First-principles data

- the reaction COH* → CO* + H* on Si-terminated Mo5Si3(110): harmonic transition-state theory on optB88-vdW//rev-vdW-DF2 (remark: the same calculation in rev-vdW-DF2 missed its lab check on barriers) decadic logarithm of the forward rate coefficient in s⁻¹ at 200 °C 3.4, decadic logarithm of the forward rate coefficient in s⁻¹ at 300 °C 5.1, decadic logarithm of the forward rate coefficient in s⁻¹ at 400 °C 6.3, log10 of the reverse rate coefficient in s⁻¹ per surface site at 300 °C, for unit coverages of the reacting species -3.9
- reaction Ru(CH3C(O)CC(CH3)O)(acac)2* → Ru(acac)2* + CH3C(O)CC(CH3)O* on Al-terminated RuAl(100), acac: acetylacetonate: harmonic transition-state theory on r2SCAN+rVV10//rev-vdW-DF2 (remark: the same calculation in rev-vdW-DF2 missed its lab check on barriers; close to its periodic image, so may depend on the cell's size) decadic logarithm of the forward rate coefficient in s⁻¹ at 200 °C 4.8, decadic logarithm of the forward rate coefficient in s⁻¹ at 300 °C 6.6, decadic logarithm of the forward rate coefficient in s⁻¹ at 400 °C 7.8
- reaction cyclo[C(CH(CH3)2)CHCHC(CH3)(O)CHCH]* → cymene* + O* on Ru(10-15), cymene: p-cymene: harmonic transition-state theory on r2SCAN+rVV10//rev-vdW-DF2 (remark: the same calculation in rev-vdW-DF2 missed its lab check on barriers) decadic logarithm of the forward rate coefficient in s⁻¹ at 200 °C 10.3, decadic logarithm of the forward rate coefficient in s⁻¹ at 300 °C 10.7, decadic logarithm of the forward rate coefficient in s⁻¹ at 400 °C 11.0, log10 of the reverse rate coefficient in s⁻¹ per surface site at 300 °C, for unit coverages of the reacting species -2.5
- step in which adsorbed CCHCH₂CHCCH₂CH₂CO and adsorbed O react to give adsorbed CCHCH₂CHCCHCH₂CO and adsorbed OH on Ir(111): harmonic transition-state theory on r2SCAN+rVV10//rev-vdW-DF2 (remark: the same calculation in rev-vdW-DF2 missed its lab check on barriers) lg(k_f/s⁻¹) at 200 °C, site-normalised, unit coverages 0.3, lg(k_f/s⁻¹) at 300 °C, site-normalised, unit coverages 2.6, lg(k_f/s⁻¹) at 400 °C, site-normalised, unit coverages 4.2, log10 of the reverse rate coefficient in s⁻¹ per surface site at 300 °C, for unit coverages of the reacting species 3.2
- the reaction Rh(EtCp)* → Rh(cyclo[C(CHCH3)CHCHCHCH])* + H* on Rh(111) precovered with 3.0 I per nm², 1.01 nm² cell: harmonic transition-state theory on RPBE//rev-vdW-DF2 decadic logarithm of the forward rate coefficient in s⁻¹ at 200 °C 1.1, decadic logarithm of the forward rate coefficient in s⁻¹ at 300 °C 3.1, decadic logarithm of the forward rate coefficient in s⁻¹ at 400 °C 4.5, log10 of the reverse rate coefficient in s⁻¹ per surface site at 300 °C, for unit coverages of the reacting species 7.0
- *CH₃CCH₃ → *CH₃CCH₂ + *H on NiSi₂(111) (Si-terminated): harmonic transition-state theory on r2SCAN+rVV10//rev-vdW-DF2 (remark: the same calculation in rev-vdW-DF2 missed its lab check on barriers) decadic logarithm of the forward rate coefficient in s⁻¹ at 200 °C 10.8, decadic logarithm of the forward rate coefficient in s⁻¹ at 300 °C 11.2, decadic logarithm of the forward rate coefficient in s⁻¹ at 400 °C 11.6, log10 of the reverse rate coefficient in s⁻¹ per surface site at 300 °C, for unit coverages of the reacting species 6.2
- the reaction cyclo[CH(SiCl2)CHCHCHCH]* → cyclo[CH(SiCl)CHCHCHCH]* + Cl* on Si-terminated PtSi(011) (axes b < a < c): harmonic transition-state theory on r2SCAN+rVV10//rev-vdW-DF2 (remark: the same calculation in rev-vdW-DF2 missed its lab check on barriers) decadic logarithm of the forward rate coefficient in s⁻¹ at 200 °C 8.1, decadic logarithm of the forward rate coefficient in s⁻¹ at 300 °C 9.0, decadic logarithm of the forward rate coefficient in s⁻¹ at 400 °C 9.6, log10 of the reverse rate coefficient in s⁻¹ per surface site at 300 °C, for unit coverages of the reacting species 5.9
- the reaction CH3CCH* → CH2CCH* + H* on W(110): harmonic transition-state theory on RPBE//rev-vdW-DF2 decadic logarithm of the forward rate coefficient in s⁻¹ at 200 °C 5.8, decadic logarithm of the forward rate coefficient in s⁻¹ at 300 °C 7.1, decadic logarithm of the forward rate coefficient in s⁻¹ at 400 °C 7.9, log10 of the reverse rate coefficient in s⁻¹ per surface site at 300 °C, for unit coverages of the reacting species 7.8, log10 γ at 300 °C, γ = reaction probability per gas-surface collision 0.0